Simulation summary

Within optB88-vdW, Ba3SrCa2O6 (P-62m) (remark: doubtful: it includes the strain energy of another functional's geometry) is found to have a mixing energy relative to BaSrO2 and BaCaO2 in the P-6m2 structure of 2.986 meV/atom.
Ba3Sr2CaO6 (P-62m) was studied in optB88-vdW (remark: doubtful: it includes the strain energy of another functional's geometry), where its mixing energy relative to BaSrO2 and BaCaO2 in the P-6m2 structure equals 3.154 meV/atom.